PBEsol ΔSCF on r2SCAN geometries gives a vacancy of Ga next to a vacancy of N in wurtzite GaN (space group P63mc) (charge 0, atom: Ga with 3 N at 1.86 to 1.88 Å, 2.3 Å from the defect) (remark: such values missed their lab check, which had only other elements; less sure, as charge may have moved towards the hole) an EB(Ga 2p) − EB(Ga 2p, perfect crystal) of 0.92 eV. r2SCAN ΔSCF gives a Ga atom (neighbours O at 1.76, 1.83, 1.86 and 1.90 Å; nearest metal Ga at 2.71 Å; 3.0 Å from the defect) at an O vacancy (charge +2; the missing O was bonded to 3 Ga; nearest metals Ga at 2.1 Å, Ga at 2.4 Å, Ga at 3.0 Å, Ga at 3.2 Å and Ga at 3.5 Å) in amorphous Ga2O3 (remark: not checked against measurements; a learned potential made the glass; the structure isn't a minimum in HSE06; includes a lasting rearrangement of the glass; without the cell's charged background, about 0.2 eV higher per unit of positive charge) an EB(Ga 2p) − ⟨EB(Ga 2p, defect-free film)⟩ of 0.40 eV. r2SCAN ΔSCF gives a Ga atom (neighbours O at 1.87, 1.88 and 1.92 Å; H at 1.59 Å; nearest metal Zn at 2.85 Å; 1.59 Å from the defect) at an O vacancy holding two H (charge +2; as one H on metal and a hydroxyl; the missing O was bonded to 1 Ga and 3 Zn; nearest metals Ga at 1.7 Å, Zn at 2.1 Å, Zn at 2.2 Å, Zn at 2.7 Å and Ga at 3.0 Å) in amorphous In-Ga-Zn oxide (In:Ga:Zn = 1:3:2) (remark: not checked against measurements; a learned potential made the glass; includes a lasting rearrangement of the glass; without the cell's charged background, about 0.2 eV higher per unit of positive charge) an EB(Ga 2p) − ⟨EB(Ga 2p, defect-free film)⟩ of 0.49 eV. LAK ΔSCF on r2SCAN geometries predicts that a Ga atom (with a share of the trapped electrons; neighbours O at 1.89, 1.91 and 1.94 Å; nearest metal Zn at 2.55 Å; 1.39 Å from the defect) at an O vacancy (charge 0; the missing O was bonded to 2 In, 1 Ga and 1 Zn; nearest metals Ga at 1.4 Å, Zn at 1.6 Å, In at 2.5 Å, In at 2.9 Å and Ga at 3.1 Å) in InGaZnO4 (amorphous, low density, 5.53 g/cm³) (remark: not checked against measurements; a learned potential made the glass) has an EB(Ga 2p) − ⟨EB(Ga 2p, defect-free film)⟩ of -0.30 eV. r2SCAN ΔSCF predicts that a Ga atom (neighbours O at 1.82, 1.88, 1.94, 2.00 and 2.01 Å; nearest metal Ga at 2.99 Å; 2.38 Å from the defect) at interstitial H (charge +1; as a hydroxyl; nearest metals Ga at 2.4 Å, Ga at 2.5 Å, In at 2.5 Å, In at 2.6 Å and Ga at 3.1 Å) in a-InGaO (In:Ga = 1:1) (remark: not checked against measurements; a learned potential made the glass; without the cell's charged background, about 0.2 eV higher per unit of positive charge) has an EB(Ga 2p) − ⟨EB(Ga 2p, defect-free film)⟩ of 0.10 eV. r2SCAN ΔSCF predicts that a Ga atom (with a share of the trapped electrons; neighbours O at 1.89, 1.97 and 2.01 Å; nearest metal Zn at 2.45 Å; 1.55 Å from the defect) at an O vacancy (charge 0; the missing O was bonded to 1 Ga and 3 Zn; nearest metals Zn at 1.5 Å, Ga at 1.6 Å, Zn at 2.2 Å, Zn at 2.6 Å and Zn at 2.8 Å) in In-Ga-Zn oxide (amorphous, 1:1:4 metal atomic ratio) (remark: not checked against measurements; a learned potential made the glass; includes a lasting rearrangement of the glass) has an EB(Ga 2p) − ⟨EB(Ga 2p, defect-free film)⟩ of -0.23 eV. PBEsol ΔSCF on HSE06 geometries gives the mean line of the regular Ga atoms inside the Al0.25Ga0.75As in a stack of pseudomorphic Al0.25Ga0.75As/GaAs(001) (remark: one small model of the interface; the alloy is an ordered stand-in; includes this model's interface dipole) a Ga 2p binding energy shift relative to the average inside the GaAs layer of 0.04 eV. r2SCAN ΔSCF on HSE06 geometries gives a Ga atom (bonded to 3 N at 1.90 to 1.93 Å; 1.9 Å from the defect's centre; 0.8 Å into the GaN from the interface at the Ga face (0001) of GaN) at an N vacancy (charge +1; 1.4 Å into the GaN from the interface at the Ga face (0001) of GaN) in a stack of Si3N4 on the polar faces of GaN (remark: atoms' shifts narrowly missed their lab check; one small model of the interface) a Ga 2p core-level shift relative to the mean binding energy inside defect-free GaN of 0.54 eV. r2SCAN ΔSCF on HSE06 geometries predicts that a Ga atom (bonded to 3 O at 1.80 to 1.83 Å and 1 F at 1.86 Å; bonded to the added F; 3.6 Å into the amorphous InGaZnO4 from the interface) at an O vacancy with added 2 F (charge 0; 2.9 Å into the amorphous InGaZnO4 from the interface) in a stack of amorphous SiO2 on amorphous InGaZnO4 (model 2) (remark: atoms' shifts narrowly missed their lab check; one small model of the interface; includes a wider rearrangement of the stack) has a ΔEB(Ga 2p) relative to the same atom in the defect-free system of 0.45 eV. HSE06 ΔSCF on r2SCAN geometries predicts that a Ga atom (neighbours O at 1.84, 1.87 and 1.88 Å; H at 1.56 Å; nearest metal Zn at 2.94 Å; 1.56 Å from the defect) at interstitial H (charge -1; as H on metal; nearest metals Ga at 1.6 Å, Ga at 2.4 Å, In at 2.4 Å, Zn at 2.5 Å and Zn at 3.2 Å) in amorphous In-Ga-Zn oxide (In:Ga:Zn = 1:1:2) (remark: not checked against measurements; a learned potential made the glass; usually not the lowest form at this charge; without the cell's charged background, about 0.2 eV higher per unit of positive charge) has an EB(Ga 2p) − ⟨EB(Ga 2p, defect-free film)⟩ of -0.37 eV. r2SCAN ΔSCF gives a Ga atom (with a share of the trapped electrons; neighbours O at 1.83, 1.89 and 1.91 Å; nearest metal In at 2.92 Å; 1.68 Å from the defect) at an O vacancy (charge 0; the missing O was bonded to 1 In and 2 Ga; nearest metals In at 1.6 Å, Ga at 1.7 Å, Ga at 2.9 Å, In at 3.1 Å and Zn at 3.4 Å) in In-Ga-Zn oxide (amorphous, 1:2:1 metal atomic ratio) (remark: not checked against measurements; a learned potential made the glass; includes a lasting rearrangement of the glass) an EB(Ga 2p) − ⟨EB(Ga 2p, defect-free film)⟩ of -0.49 eV. r2SCAN ΔSCF predicts that Cl replacing As (Cl_As) in gallium arsenide (GaAs) (charge +2, atom: Ga with 3 As at 2.41 Å and 1 Cl at 2.77 Å, 2.8 Å from the defect) (remark: such values missed their lab check, which had only other elements; one k-point can split like atoms by about 0.3 eV) has an EB(Ga 2p) − EB(Ga 2p, perfect crystal) of 1.01 eV, an initial-state term of ΔEB(Ga 2p) (defective minus perfect crystal) of 0.96 eV and a final-state contribution to the Ga 2p core-level shift relative to the perfect crystal of 0.05 eV.